rev-vdW-DF2 on r2SCAN+rVV10 geometries predicts that one Re atom on a free-standing 1H-MoTe2 sheet with an isolated Mo vacancy (remark: the same calculation in r2SCAN+rVV10 missed its lab check) has a depth of the deepest binding site below the free-atom energy (positive if bound) of 10.34 eV, an E_TS − E_free atom for penetration through the sheet of -4.42 eV, a relative energy of the deepest site (zero: adatom on pristine sheet) of -8.81 eV and an energy at the top of the pass-through path measured from the adatom state on the pristine monolayer of -2.89 eV.
PBEsol on rescaled r2SCAN geometries predicts that a freestanding (111) thin film (t = 0.71 nm) of Ag (Fm-3m, #225) (3 atomic layers, with 6.9 O atoms/nm² adsorbed in an ordered layer on the top face, 300 K, current along [10-1]) (remark: not checked against measurements) has a ballistic conductance per unit width of 4.77 G₀/nm, a ballistic conductance normalised to cross-sectional area of 0.527 ×10¹⁵ S/m², a specific ballistic conductance (G/A) divided by its bulk value of 0.569, a σ/σ_bulk (same constant τ) of 0.299, a G↑/(G↑ + G↓) in the ballistic limit (↑ = majority spin) of 54 % and a ballistic conductance ratio G/G_clean (same crystallographic direction) of 0.533.
hybrid DFT (HSE06) predicts that Be on Ga's site next to a vacancy of As in zinc-blende GaAs (F-43m) (in its lowest form at each charge) has an ε(0/2+) − E_v of 0.36 eV, a pressure derivative of the (+2/0) level position above the valence-band maximum of -94 meV/GPa and a pressure derivative of the (+2/0) level depth below the conduction-band minimum of 211 meV/GPa.
DLPNO-CCSD(T)/CBS//B3LYP-D4 plus ωB97M-V/SMD solvation gives the aqueous oxidation of the Si-H bond of SiH(OH)2-H by peracetic acid (3 further explicit waters, etchant at 1 mol/L, multistep oxidation) (remark: this method missed its lab check; the change with temperature is unreliable) a decadic logarithm of the Eyring–Polanyi rate per bond in s⁻¹ at 80 °C with etchant at 1 mol dm⁻³ of -3.1.
hybrid DFT (HSE06) predicts that an In vacancy near the heterointerface of In0.5Ga0.5As grown pseudomorphically on InP(001) (5.1 Å into the In0.5Ga0.5As from interface 1, at a site bonded to 4 As) (remark: one site in one model) has a net spin moment of the cell at charge -3 of 0.00 μ_B and a shortest distance between As atoms on opposite sides of the vacancy, charge state -3 of 3.50 angstrom.
RPBE//rev-vdW-DF2 gives N2H4* dissociation to 2 NH2* on Mo(321) pre-covered with 6.3 I atoms/nm² (1.11 nm² cell) (remark: the barrier may be too high, as the path starts above the reactants' lowest state) an activation energy from the adsorbed reactant of 0.99 eV, an activation energy of the reverse reaction from the separately adsorbed products of 3.60 eV and a ΔE_TS relative to the clean surface (gas-phase reference for both) of 1.55 eV.
RPBE//rev-vdW-DF2 gives WO2Cl2* → WOCl2* + O* on tetragonal WSi2(112), Si-terminated, 4.0 N(CH3)2 nm⁻² precoverage (1.24 nm² cell) (remark: the surface itself rearranges; the layer rearranges into a higher form than its reference, and a lower one may exist) a ΔE_TS relative to the clean surface (gas-phase reference for both) of 2.52 eV.
DFT (r2SCAN) predicts that bulk ZnSe (F-43m) in which 1.56% of the zinc sites are occupied by sodium (impurity density 3.4×10²⁰ cm⁻³) (periodic array of neutral dopants, at the undoped r2SCAN lattice, no spin-orbit coupling) (remark: not checked against measurements) has a ΔE on doping of the lowest split VBM level of -0.265 eV, a spectral weight of the lowest VBM-derived level of 8 %, a dopant-induced energy shift of the second-lowest-lying state split from the valence-band edge of 0.053 eV and a SW of the 2nd-lowest VBM sublevel of 90 %.